According to PBEsol, Pd₆FeMn (Fm3̄m, No. 225) (+3% biaxial (001) strain at constant perpendicular cell length) (remark: doubtful) has a spin polarization around the Fermi energy of -26.26 %.
At the PBE level, CuSn₂CdO₄ (Imm2, No. 44) shows a spin polarization around the Fermi energy of 2.36 %.
At the PBEsol level, RuZrSr₂O₆ (P4/mmm, No. 123) shows a spin polarization around the Fermi energy of -27.56 % and a highest spin moment of any atom of 1.324 μB.
According to r2SCAN, Sr2ScReO6 (Fm-3m) (+2.25% biaxial strain in the (001) plane, other dimensions held) (remark: doubtful) has a spin polarization around the Fermi energy of 99.80 % and a highest spin moment of any atom of 1.567 μB.
At the AM05 level, MoFeBa₂Se₆ (I4/m, No. 87) (remark: doubtful) shows a spin polarization around the Fermi energy of -66.75 % and a highest spin moment of any atom of 2.574 μB.
At the PBEsol level, Co₂Fe₂Mn (Fmmm, No. 69) (under biaxial strain of +2.25% in the (001) plane) shows a spin polarization around the Fermi energy of 4.93 %, a highest spin moment of any atom of 2.435 μB and an avg. in-plane stress (+ = tension) of 6.958 GPa.
At the PBE level, CrTi₂WN₄ (P3̄m1, No. 164) (fixed WMo₂CrN₄ cell) shows a spin polarization around the Fermi energy of -25.51 % and a highest spin moment of any atom of 1.714 μB.
At the r2SCAN level, FeRuBi₂O₆ (R3, No. 146) (under biaxial strain of -2% in the (0001) plane) shows a spin polarization around the Fermi energy of 12.27 % and a highest spin moment of any atom of 3.915 μB.
According to RPBE, MoY₂N₂O₂ (P6̄m2, No. 187) (remark: doubtful) has a spin polarization around the Fermi energy of -38.31 %.
According to PBEsol, a 2D sheet of SnVSe₄ (+1% in-plane uniaxial strain perpendicular to the shortest lattice vector, other dimensions fixed) (remark: doubtful) has a spin polarization around the Fermi energy of 49.17 % and a highest spin moment of any atom of 0.829 μB.
At the PBE level, Ti₂TaBa₃O₉ (P4/mmm, No. 123) (uniaxially strained by -1.5% along [100]) (remark: doubtful) shows a spin polarization around the Fermi energy of 15.69 %.
According to PBEsol, WMnSb₂ (P3̄m1, No. 164) (remark: doubtful) has a spin polarization around the Fermi energy of -15.11 %.